Simulation summary

Crystal, Space group, System, Functional, Remark, Result
Cr3Si-type Nb3Sb, -, -2.4% (001) biaxial strain, DFT-LDA, doubtful, density of states within about 0.2 eV of the Fermi energy 0.459 states/eV per atom
W2SnS6, P3m1, under +6.75% shear between [1-100] and [11-20], DFT-LDA, -, density of states within about 0.2 eV of the Fermi energy 0.153 states/eV per atom; total energy per atom referenced to zero strain 18.19 meV/atom; shear stress σs 4.729 GPa
Ti2AlC MAX phase, P63/mmc, -, r²SCAN, -, density of states within about 0.2 eV of the Fermi energy 0.329 states/eV per atom
HfSe2, P63/mmc, at p = 2 GPa, GGA-PBE, -, density of states within about 0.2 eV of the Fermi energy 0.193 states/eV per atom
PdCoNi2, P-6m2, -, TPSS, -, density of states within about 0.2 eV of the Fermi energy 1.202 states/eV per atom; average Fermi velocity 2.840 10⁵ m/s; near-EF spin polarization -70.67 %; maximum site-projected spin moment 1.804 μ_B
Cr3Si-type V3Ge, -, uniaxially strained by +1.5% along [001], GGA-PBE, -, density of states within about 0.2 eV of the Fermi energy 1.418 states/eV per atom; total energy per atom referenced to zero strain 0.779 meV/atom; uniaxial stress σ (positive in tension) 2.220 GPa
InTiO3, Pm-3m, cell parameters taken from LaTiO3, GGA-PBE, -, density of states within about 0.2 eV of the Fermi energy 0.286 states/eV per atom
ZrTaC2, R-3m, -, GGA-PBE, -, density of states within about 0.2 eV of the Fermi energy 0.288 states/eV per atom; average Fermi velocity 7.187 10⁵ m/s; ħω_p (directional average) 6.027 eV; basal-plane Drude plasma energy ħω_p 5.887 eV; c-axis Drude plasma frequency 6.297 eV; ρ × λ (directional average) 10.38 10⁻¹⁶ Ω m²
TaPtS4, C2/m, on the lattice of TaPtSe4, rev-vdW-DF2, -, density of states within about 0.2 eV of the Fermi energy 0.530 states/eV per atom
Sc2ZrAs2Se2, Pmmm, +2% biaxial strain in the (001) plane, DFT-LDA, -, density of states within about 0.2 eV of the Fermi energy 0.387 states/eV per atom; total energy per atom referenced to zero strain 12.16 meV/atom; average in-plane stress (σxx + σyy)/2 (tensile > 0) 4.494 GPa
LaNi2Sn2, I4/mmm, -, DFT-LDA, -, density of states within about 0.2 eV of the Fermi energy 0.764 states/eV per atom
LaIrIn5, P4/mmm, -0.8% (001) biaxial strain, GGA-PBE, -, density of states within about 0.2 eV of the Fermi energy 0.321 states/eV per atom; total energy per atom referenced to zero strain 1.315 meV/atom; average in-plane stress (σxx + σyy)/2 (tensile > 0) -1.071 GPa
AuIn4, C2/m, uniaxially strained by -0.8% along [010], r2SCAN+rVV10, -, density of states within about 0.2 eV of the Fermi energy 0.376 states/eV per atom
Hf3Zr, Pmm2, -2.4% (010) biaxial strain, WC, -, density of states within about 0.2 eV of the Fermi energy 0.870 states/eV per atom; average Fermi velocity 3.007 10⁵ m/s
KLaCr2O6, P4/mmm, at p = 4 GPa, r²SCAN, -, density of states within about 0.2 eV of the Fermi energy 0.357 states/eV per atom; near-EF spin polarization 100 %; maximum site-projected spin moment 1.631 μ_B
Ge3C, P-4m2, +2% uniaxial strain along [100], r²SCAN, -, density of states within about 0.2 eV of the Fermi energy 0.093 states/eV per atom
CuZnSn2O6, R3, -, PBEsol+D3(BJ), -, density of states within about 0.2 eV of the Fermi energy 0.443 states/eV per atom; near-EF spin polarization -99.49 %; maximum site-projected spin moment 0.614 μ_B
CuNb, Pm-3m, -, RPBE, doubtful, density of states within about 0.2 eV of the Fermi energy 0.664 states/eV per atom
Y4AgHg2Ga, R-3m, -, r²SCAN, -, density of states within about 0.2 eV of the Fermi energy 0.734 states/eV per atom
HfTaCN, P3m1, -, DFT-LDA, -, density of states within about 0.2 eV of the Fermi energy 0.670 states/eV per atom; average Fermi velocity 3.222 10⁵ m/s
Fe2Co2PdNi3, Pmm2, +1.5% shear strain between [100] and [010], GGA-PBEsol, -, density of states within about 0.2 eV of the Fermi energy 0.755 states/eV per atom; near-EF spin polarization -57.28 %; maximum site-projected spin moment 2.911 μ_B; total energy per atom referenced to zero strain 1.187 meV/atom; shear stress σs 2.232 GPa
TaNb4N5, C2/m, -, r²SCAN, -, density of states within about 0.2 eV of the Fermi energy 0.382 states/eV per atom
NiCuAl6, P-6m2, -, DFT-LDA, -, density of states within about 0.2 eV of the Fermi energy 0.496 states/eV per atom
ZrAl, P4/mmm, -, GGA-PBEsol, -, density of states within about 0.2 eV of the Fermi energy 0.751 states/eV per atom; average Fermi velocity 4.903 10⁵ m/s; polycrystalline shear modulus in the Voigt-Reuss-Hill approximation 57.98 GPa; isotropic Young's modulus in the Voigt–Reuss–Hill (VRH) scheme 148.0 GPa; second-order elastic constant C11 168.8 GPa; second-order elastic constant C12 83.06 GPa